Calculated properties

monoclinic MoWS<sub>3</sub>Se in Cm, no. 8, sheet, 2 monolayers
functional: PET-OMAD-S+D3(BJ) (machine-learned potential)
energy of cleavage: 0.93 J/m2

cubic ordered SrTe<sub>0.25</sub>Se<sub>0.75</sub> in Pm-3m, no. 221
functional: rSCAN
remark: doubtful: it includes the strain energy of another functional's geometry
enthalpy of mixing ΔH<sub>mix</sub> from the Fm-3m end members SrTe and SrSe: 34.41 meV/atom

YAl2Ge2 in P-3m1, neutral Y vacancy, 30-atom cell
functional: LDA
density of electronic states g(E) within roughly 0.4 eV on either side of the Fermi level: 0.250 states/eV per atom

orthorhombic Ir<sub>2</sub>TiWO<sub>8</sub> in Immm, no. 71, neutral interstitial hydrogen atom, 24-atom simulation cell
functional: PBE
density of electronic states g(E) within roughly 0.4 eV on either side of the Fermi level: 0.278 states/eV per atom

InGa5N6 in P31m
functional: PET-OMat-S (machine-learned potential)
volume: 12.4 Å^3/atom

defect chalcopyrite cadmium gallium selenide, neutral missing gallium atom (site 1 of 2), 35-atom simulation cell
functional: PBE0@PBE
calculated maximum bandgap in the neighbourhood of the Fermi energy: 1.786 eV
calculated gap between the highest occupied and lowest unoccupied levels: 1.786 eV
highest spin moment of any atom: 0.200 μ_B
experiment: undoped CdGa2Se4 (I-4): band gap = 2.43 eV (single crystal, photoelectric measurements)

NbW2MoSe8 in Pmm2, neutral Se-on-W antisite (site 1 of 2), 24-atom cell
functional: GFN1-xTB (tight binding)
density of electronic states g(E) within roughly 0.4 eV on either side of the Fermi level: 0.344 states/eV per atom

orthorhombic TaTiSi<sub>4</sub> in F222, no. 22, neutral missing titanium atom, 36-site supercell, all Δμ = 0 relative to the elemental phases
functional: PBEsol
energy of formation: 4.02 eV

thortveitite-type magnesium pyroarsenate
functional: MACE-MPA-0 (machine-learned potential)
formation enthalpy: -2.01 eV/atom

HfTe2 in P-3m1
functional: r2SCAN
density of electronic states g(E) within roughly 0.2 eV on either side of the Fermi level: 0.231 states/eV per atom
mean Fermi speed: 4.687 10⁵ m/s

monoclinic InScY<sub>2</sub>N<sub>4</sub>(010) slab in C2/m, no. 12, t<sub>film</sub> = 6.7 Å
functional: HSE03
EA: 2.44 eV

orthorhombic Si<sub>3</sub>GeSn<sub>2</sub>(100) slab in Imm2, no. 44, slab thickness 6.1 Å, H-passivated
functional: PBEsol
distance between the slab's top and bottom atomic planes, not counting H: 4.322 Å
smallest separation between two non-hydrogen atoms: 2.341 Å

orthorhombic Zn<sub>2</sub>CdSe<sub>3</sub>(010) slab in Imm2, no. 44, t<sub>film</sub> = 12.5 Å
functional: PBE
γ<sub>surf</sub>: 0.30 J/m2

monoclinic NaCsH<sub>2</sub>O<sub>2</sub> in Pm, no. 6
functional: r2SCAN+D3(BJ)
calculated E<sub>g</sub>: 3.13 eV

trigonal ordered Si<sub>0.5</sub>Ge<sub>0.5</sub>(11-20) slab in P3m1, no. 156, slab thickness 4.0 Å, H-passivated
functional: PBE
distance between the slab's top and bottom atomic planes, not counting H: 1.991 Å
smallest separation between two non-hydrogen atoms: 2.357 Å

trigonal Be<sub>2</sub>CaAs<sub>2</sub>(11-20) slab in P-3m1, no. 164, t<sub>film</sub> = 3.9 Å
functional: HSE06@PBE
ionization potential: 4.84 eV

trigonal NbTiZrN<sub>3</sub>(11-20) slab in P3m1, no. 156, t<sub>film</sub> = 7.7 Å
functional: PBEsol
γ<sub>surf</sub>: 2.74 J/m2

LiZnSb in F-43m
functional: r2SCAN
longitudinal wave speed c<sub>L</sub> in a polycrystal: 4.195 km s⁻¹
speed of sound (shear waves, polycrystal): 2.490 km s⁻¹
Θ<sub>D</sub> (elastic): 296.4 K

Cr3S4-type FeTi2S4 in C2/m, (001) surface, 10.5 Å film
functional: PBEsol
workfunction: 4.69 eV

KAlTe2 in I4/mcm
functional: PBE
formation enthalpy: -0.82 eV/atom

orthorhombic ordered Ba<sub>0.5</sub>Sr<sub>0.5</sub> in Cmmm, no. 65
functional: PBE
remark: doubtful: it includes the strain energy of another functional's geometry
formation enthalpy: 0.01 eV/atom

ZrGeO4 in I41/a, (001) surface, 5.3 Å film
functional: HSE06@PBE
EA: 3.14 eV

trigonal AlGa<sub>2</sub>PAs<sub>2</sub>(11-20) slab in P3m1, no. 156, t<sub>film</sub> = 4.0 Å
functional: PBE0@PBE
ionization potential: 6.26 eV

monoclinic Cu<sub>4</sub>Ni(001) slab in C2/m, no. 12, t<sub>film</sub> = 5.4 Å
functional: PBE
mean nearest-neighbour distance: 2.473 Å
separation of the film's two opposite outermost atomic planes: 4.134 Å
minimum nearest-neighbour distance: 2.463 Å